According to r2SCAN, Sn at the (210)[001] Σ5 STGB of bcc Mo (1.13 solute atoms per nm²) (remark: this method missed its lab check) has an E_seg at the most stable site (reference: most stable site in bulk Mo, negative = bound) of -0.92 eV.